Calculated properties

r2SCAN run on Ti (titanium) (space group No. 194), F diffusing interstitially, hcp finished: three-dimensional migration energy = 1.51 eV